Compound, Symmetry, Method, abs(m_spin) on U (SOC) [μ_B]
monoclinic S3Tl2U, "P21/m, No. 11", r²SCAN+rVV10, 1.71